Calculated properties

| formula | symmetry | case | theory | remark | result |
|---|---|---|---|---|---|
| CaAg | Cmcm | - | DFT-HSE06 | not checked against measurements | ballistic-limit conductance per cross-sectional area, current crossing the (001) plane 0.631 ×10¹⁵ S/m²; ballistic-limit conductance per cross-sectional area, current crossing the (100) plane 0.425 ×10¹⁵ S/m²; ballistic-limit conductance per cross-sectional area, current crossing the (010) plane 0.499 ×10¹⁵ S/m²; ballistic-limit conductance per cross-sectional area, current crossing the (110) plane 0.450 ×10¹⁵ S/m²; ballistic-limit conductance per cross-sectional area, current crossing the (101) plane 0.576 ×10¹⁵ S/m²; ballistic-limit conductance per cross-sectional area, current crossing the (011) plane 0.628 ×10¹⁵ S/m² |
| S phase (Al2CuMg) | - | - | LAK | not checked against measurements | ballistic-limit conductance per cross-sectional area, current crossing the (111) plane 0.652 ×10¹⁵ S/m²; average Sharvin conductance per unit area over all plane orientations 0.616 ×10¹⁵ S/m² |
| LuCoGa5 | P4/mmm | r2SCAN structure | DFT-PBEsol | - | ballistic-limit conductance per cross-sectional area, current crossing the (001) plane 0.363 ×10¹⁵ S/m²; ballistic-limit conductance per cross-sectional area, current crossing the (100) plane 0.498 ×10¹⁵ S/m²; ballistic-limit conductance per cross-sectional area, current crossing the (110) plane 0.541 ×10¹⁵ S/m²; ballistic-limit conductance per cross-sectional area, current crossing the (101) plane 0.486 ×10¹⁵ S/m²; ballistic-limit conductance per cross-sectional area, current crossing the (111) plane 0.517 ×10¹⁵ S/m² |
| orthorhombic La4C2Cl5 | Immm | r2SCAN-relaxed structure, a < b < c | r2SCAN+SOC | without dispersion, so weakly bound layers or chains may lie too far apart | ballistic-limit conductance per cross-sectional area, current crossing the (111) plane 0.188 ×10¹⁵ S/m² |
| orthorhombic BaPb | Cmcm | after r2SCAN structural relaxation, unit cell with c < a < b | DFT-r2SCAN | - | ballistic-limit conductance per cross-sectional area, current crossing the (001) plane 0.160 ×10¹⁵ S/m²; ballistic-limit conductance per cross-sectional area, current crossing the (100) plane 0.125 ×10¹⁵ S/m²; ballistic-limit conductance per cross-sectional area, current crossing the (010) plane 0.0597 ×10¹⁵ S/m²; ballistic-limit conductance per cross-sectional area, current crossing the (110) plane 0.120 ×10¹⁵ S/m²; ballistic-limit conductance per cross-sectional area, current crossing the (101) plane 0.152 ×10¹⁵ S/m²; ballistic-limit conductance per cross-sectional area, current crossing the (011) plane 0.151 ×10¹⁵ S/m² |
| hexagonal LaMgGa | P-62m | crystal structure from r2SCAN | DFT-HSE06 | its Fermi surface is small, so slight doping could change this greatly | ballistic-limit conductance per cross-sectional area, current crossing the (0001) plane 0.0547 ×10¹⁵ S/m²; ballistic-limit conductance per cross-sectional area, current crossing the (10-10) plane 0.0302 ×10¹⁵ S/m²; ballistic-limit conductance per cross-sectional area, current crossing the (11-20) plane 0.0304 ×10¹⁵ S/m²; ballistic-limit conductance per cross-sectional area, current crossing the (10-11) plane 0.0493 ×10¹⁵ S/m² |
| orthorhombic CaPdSn2 | Cmcm | r2SCAN-relaxed structure, a < c < b | DFT-r2SCAN | - | ballistic-limit conductance per cross-sectional area, current crossing the (001) plane 0.429 ×10¹⁵ S/m²; ballistic-limit conductance per cross-sectional area, current crossing the (100) plane 0.359 ×10¹⁵ S/m²; ballistic-limit conductance per cross-sectional area, current crossing the (010) plane 0.373 ×10¹⁵ S/m²; ballistic-limit conductance per cross-sectional area, current crossing the (110) plane 0.377 ×10¹⁵ S/m²; ballistic-limit conductance per cross-sectional area, current crossing the (101) plane 0.411 ×10¹⁵ S/m²; ballistic-limit conductance per cross-sectional area, current crossing the (011) plane 0.453 ×10¹⁵ S/m² |
| orthorhombic Lu2Ir3Si5 | Ibam | after r2SCAN structural relaxation, unit cell with c < a < b | DFT-r2SCAN | - | ballistic-limit conductance per cross-sectional area, current crossing the (001) plane 0.295 ×10¹⁵ S/m²; ballistic-limit conductance per cross-sectional area, current crossing the (100) plane 0.222 ×10¹⁵ S/m²; ballistic-limit conductance per cross-sectional area, current crossing the (010) plane 0.242 ×10¹⁵ S/m²; ballistic-limit conductance per cross-sectional area, current crossing the (110) plane 0.245 ×10¹⁵ S/m²; ballistic-limit conductance per cross-sectional area, current crossing the (101) plane 0.284 ×10¹⁵ S/m²; ballistic-limit conductance per cross-sectional area, current crossing the (011) plane 0.281 ×10¹⁵ S/m² |
| tetragonal Nb3Be2 | P4/mbm | crystal structure from r2SCAN | r2SCAN+SOC | - | ballistic-limit conductance per cross-sectional area, current crossing the (001) plane 0.891 ×10¹⁵ S/m²; ballistic-limit conductance per cross-sectional area, current crossing the (100) plane 0.732 ×10¹⁵ S/m²; ballistic-limit conductance per cross-sectional area, current crossing the (110) plane 0.679 ×10¹⁵ S/m²; ballistic-limit conductance per cross-sectional area, current crossing the (101) plane 0.877 ×10¹⁵ S/m²; ballistic-limit conductance per cross-sectional area, current crossing the (111) plane 0.854 ×10¹⁵ S/m² |
| YCu2Sn2 | P4/nmm | r2SCAN structure | DFT-HSE06 | - | ballistic-limit conductance per cross-sectional area, current crossing the (001) plane 0.355 ×10¹⁵ S/m²; ballistic-limit conductance per cross-sectional area, current crossing the (100) plane 0.499 ×10¹⁵ S/m²; ballistic-limit conductance per cross-sectional area, current crossing the (110) plane 0.477 ×10¹⁵ S/m²; ballistic-limit conductance per cross-sectional area, current crossing the (101) plane 0.495 ×10¹⁵ S/m²; ballistic-limit conductance per cross-sectional area, current crossing the (111) plane 0.474 ×10¹⁵ S/m² |
| tetragonal ditungsten nitride | I41/amd | crystal structure from r2SCAN | LAK | the lattice has imaginary phonons at 295 K in one or more functionals | ballistic-limit conductance per cross-sectional area, current crossing the (001) plane 0.713 ×10¹⁵ S/m²; ballistic-limit conductance per cross-sectional area, current crossing the (100) plane 0.866 ×10¹⁵ S/m²; ballistic-limit conductance per cross-sectional area, current crossing the (110) plane 0.860 ×10¹⁵ S/m²; ballistic-limit conductance per cross-sectional area, current crossing the (101) plane 0.858 ×10¹⁵ S/m²; ballistic-limit conductance per cross-sectional area, current crossing the (111) plane 0.859 ×10¹⁵ S/m² |
| SrRh2As2 | I4/mmm | r2SCAN structure | LAK | - | ballistic-limit conductance per cross-sectional area, current crossing the (001) plane 0.439 ×10¹⁵ S/m²; ballistic-limit conductance per cross-sectional area, current crossing the (100) plane 0.496 ×10¹⁵ S/m²; ballistic-limit conductance per cross-sectional area, current crossing the (110) plane 0.524 ×10¹⁵ S/m²; ballistic-limit conductance per cross-sectional area, current crossing the (101) plane 0.502 ×10¹⁵ S/m²; ballistic-limit conductance per cross-sectional area, current crossing the (111) plane 0.526 ×10¹⁵ S/m² |
| rhombohedral Li2AgGe | R-3m | crystal structure from r2SCAN | DFT-PBEsol | - | ballistic-limit conductance per cross-sectional area, current crossing the (0001) plane 0.185 ×10¹⁵ S/m²; ballistic-limit conductance per cross-sectional area, current crossing the (10-10) plane 0.400 ×10¹⁵ S/m²; ballistic-limit conductance per cross-sectional area, current crossing the (11-20) plane 0.392 ×10¹⁵ S/m²; ballistic-limit conductance per cross-sectional area, current crossing the (10-11) plane 0.399 ×10¹⁵ S/m² |
| tetragonal Pt5TlSi | P4/mmm | crystal structure from r2SCAN | DFT-r2SCAN | - | ballistic-limit conductance per cross-sectional area, current crossing the (001) plane 0.443 ×10¹⁵ S/m²; ballistic-limit conductance per cross-sectional area, current crossing the (100) plane 0.552 ×10¹⁵ S/m²; ballistic-limit conductance per cross-sectional area, current crossing the (110) plane 0.548 ×10¹⁵ S/m²; ballistic-limit conductance per cross-sectional area, current crossing the (101) plane 0.540 ×10¹⁵ S/m²; ballistic-limit conductance per cross-sectional area, current crossing the (111) plane 0.550 ×10¹⁵ S/m² |
| La3Sn7 | Cmmm | r2SCAN structure, axes a < c < b | LAK | - | ballistic-limit conductance per cross-sectional area, current crossing the (111) plane 0.327 ×10¹⁵ S/m² |
| K | Cmcm | r2SCAN structure, axes a < b < c | LAK | in the main functional it relaxed into a higher symmetry | ballistic-limit conductance per cross-sectional area, current crossing the (001) plane 0.325 ×10¹⁵ S/m²; ballistic-limit conductance per cross-sectional area, current crossing the (100) plane 0.326 ×10¹⁵ S/m²; ballistic-limit conductance per cross-sectional area, current crossing the (010) plane 0.326 ×10¹⁵ S/m²; ballistic-limit conductance per cross-sectional area, current crossing the (110) plane 0.326 ×10¹⁵ S/m²; ballistic-limit conductance per cross-sectional area, current crossing the (101) plane 0.327 ×10¹⁵ S/m²; ballistic-limit conductance per cross-sectional area, current crossing the (011) plane 0.327 ×10¹⁵ S/m² |